Simulation summary

formula; symmetry; system; functional; isotropic part of the surface stress tensor (positive for tension) [N/m]
Ca6Ga2O; P2_1/c, no. 14; (001) face, terminated by a half layer of O, with 2 Ca beneath; r2SCAN; -0.3
KInTe2; I4/mcm; (100) surface, ending in Te over KIn; r2SCAN+rVV10; 0.2